Computed values

crystal  symmetry  case  functional  remark  result
petříčekite (CuSe₂)  -  ε_biax = +0.8% in the (001) plane  PET-MAD-S 1.6 (machine-learned potential)  -  energy relative to the unstrained cell 0.862 meV/atom; mean in-plane stress, positive in tension 0.864 GPa
Bi₂FeAlO₆ (bismuth iron aluminum oxide)  R3  ε_biax = +0.75% in the (0001) plane  MACE-MPA-0 (machine-learned potential)  -  energy relative to the unstrained cell 1.297 meV/atom; mean in-plane stress, positive in tension 2.245 GPa
HfGeO₄  Cmmm  under +1.8% shear between [001] and [100]  MACE-MPA-0+D3(BJ) (machine-learned potential)  -  energy relative to the unstrained cell 1.793 meV/atom; shear stress 2.896 GPa
InAlPAs  P3m1  ε_biax = -0.5% in the (0001) plane  SevenNet-0+D3(BJ) (machine-learned potential)  -  energy relative to the unstrained cell 0.483 meV/atom; mean in-plane stress, positive in tension -0.643 GPa
beta-GaSe  P6₃/mmc  ε_biax = +0.8% in the (0001) plane  PET-MAD-S 1.6+D3(BJ) (machine-learned potential)  -  energy relative to the unstrained cell 1.161 meV/atom; mean in-plane stress, positive in tension 0.935 GPa
TaSSe  -  2D form, biaxial strain ε∥ = +4%  SevenNet-0 (machine-learned potential)  -  energy relative to the unstrained cell 32.75 meV/atom; mean in-plane stress, positive in tension 3.825 N/m
CdZn₄S₄Se  R3m  ε_biax = -0.75% in the (0001) plane  Stillinger-Weber (force field)  -  energy relative to the unstrained cell 1.017 meV/atom; mean in-plane stress, positive in tension -1.009 GPa
Li₄BaMgSi₂ (lithium barium magnesium silicide)  Pmm2  ε_biax = -1.2% in the (100) plane  DFT (LDA)  -  energy relative to the unstrained cell 1.264 meV/atom; mean in-plane stress, positive in tension -0.913 GPa
CaCdBr₄ (calcium cadmium bromide)  P2/m  +3% [001] uniaxial strain  PET-OMAD-S+D3(BJ) (machine-learned potential)  -  energy relative to the unstrained cell 2.452 meV/atom; uniaxial stress, positive in tension 0.941 GPa
cubic WO₃  -  (001) plane strained biaxially by +1.5%, remaining dimensions unchanged  DFT-PBE  -  energy relative to the unstrained cell 11.93 meV/atom; mean in-plane stress, positive in tension 8.937 GPa
PdCrO₂ (palladium chromium oxide)  R3̄m  under +3.6% shear between [0001] and [11̄00]  MACE-MPA-0 (machine-learned potential)  not the ground state  energy relative to the unstrained cell 1.626 meV/atom; shear stress 1.257 GPa
TiWO₅ (titanium tungsten oxide)  Cc  ε_biax = +2.4% in the (100) plane  PET-MAD-S 1.6 (machine-learned potential)  -  energy relative to the unstrained cell 8.769 meV/atom; mean in-plane stress, positive in tension 4.907 GPa
CuCrTe₂ (copper chromium telluride)  P4̄m2  +1% [100] uniaxial strain  SevenNet-0 (machine-learned potential)  -  energy relative to the unstrained cell 0.304 meV/atom; uniaxial stress, positive in tension 0.363 GPa
ordered Mg₀.₅Zn₀.₅O  P4̄m2  (001) plane strained biaxially by -3%, remaining dimensions unchanged  DFT-r2SCAN  -  energy relative to the unstrained cell 21.36 meV/atom; mean in-plane stress, positive in tension -10.02 GPa
ordered In₀.₅Ga₀.₅N  P4̄m2  (001) plane strained biaxially by +1%, remaining dimensions unchanged  PBE+D4  -  energy relative to the unstrained cell 2.377 meV/atom; mean in-plane stress, positive in tension 3.154 GPa
WSnS₄ (tungsten tin sulfide)  Imma  ε_biax = -3% in the (001) plane  MACE-MPA-0 (machine-learned potential)  -  energy relative to the unstrained cell 13.34 meV/atom; mean in-plane stress, positive in tension -3.436 GPa